Q: What does MACE-MPA-0 (machine-learned potential) give for body-centered cubic elemental silver?
A: The energy relative to the face-centred cubic (fcc) structure is 24.09 meV atom⁻¹.